Computed values

Li<sub>2</sub>Sb<sub>2</sub>SeS<sub>3</sub> (space group Pm, monoclinic)
functional: PET-OMat-S (machine-learned potential)
remark: doubtful: the cell and its end members may not have kept one structure
energy of mixing from LiSbS2 and LiSbSe2 in the P21/m structure: 6.382 meV/atom